First-principles data

I-42d ZnGeP2(110)/F-43m GaP(110) stack
functional: r²SCAN+rVV10 with HSE06 band edges
ΔEv (film relative to the substrate): 0.104 eV
ΔEc (film relative to the substrate): -0.241 eV

C2/c SrAl4O7(100)/Pm-3m CsCl(100) stack
functional: r²SCAN+rVV10 with HSE06 band edges
ΔEv (film relative to the substrate): 0.146 eV
ΔEc (film relative to the substrate): -0.851 eV

I-42d MgGeP2(001)/Pm-3m KZnF3(100) stack
functional: r²SCAN+rVV10 with HSE06 band edges
ΔEv (film relative to the substrate): 3.27 eV
ΔEc (film relative to the substrate): -1.03 eV

Pm-3m CsAu(110) on R-3c Al2O3(0001)
functional: r²SCAN+rVV10 with HSE06 band edges
ΔEv (film relative to the substrate): 2.97 eV
ΔEc (film relative to the substrate): -4.16 eV